InBiS$_3$ [R3m] / rVV10 / E$_{form}$ -0.57 eV per atom
RuBi4I2 [I4/m] / DFT-LDA (remark: doubtful: it includes the strain energy of another functional's geometry) / E$_{form}$ -0.33 eV per atom
C6H8Br4Hg2N2 [P-1] / r²SCAN+D3(BJ) / E$_{form}$ -0.28 eV per atom
Cu2CdZrTe4 [Aem2] / r²SCAN+SOC / E$_{form}$ -0.38 eV per atom